First-principles data

C14H15N5O4 (P-1, No. 2)
functional: r2SCAN+rVV10
splitting of the top two valence bands: 0.02 eV